Computed values

With PET-MAD, Reuss's bound at 300 K, on a structure that the potential relaxed and DFT didn't, we obtain for ThCoB<sub>4</sub> [Cmmm] a K<sub>R</sub> (300 K, MLIP) of 181.3 GPa.

With a learned potential, Reuss's bound at 300 K, on a structure that the potential relaxed and DFT didn't, we obtain for Nb<sub>5</sub>Ga<sub>3</sub>B [P6<sub>3</sub>/mcm] a K<sub>R</sub> (300 K, MLIP) of 176.5 GPa.